| compound | space group | case | experiment | functional | VBM depth below vacuum [eV] |
|---|---|---|---|---|---|
| (10-14)-oriented 15R-zinc sulphide surface | #160 | outermost layer Zn, subsurface S, from the bulk band edges | ZnS (phase not stated): ionisation energy = 7.5 eV (photothreshold) | DFT (r2SCAN) | 6.2 |
| lithium beryllium arsenide (LiBeAs) | #129 | (100) face, outermost layer a half layer of LiBeAs, subsurface LiBeAs, from the bulk band edges | - | DFT (r2SCAN) | 4.4 |
| sodium magnesium nickel hydride (Na2Mg2NiH6) | #62 | (100) face, outermost layer 2 H, subsurface Na, from the bulk band edges | - | hybrid DFT (HSE06) | 3.9 |
| magnesium cadmium telluride (MgCd7Te8) | #216 | (100) face, outermost layer a half layer of Cd, subsurface 4 Te, from the bulk band edges | - | r2SCAN+rVV10 | 5.4 |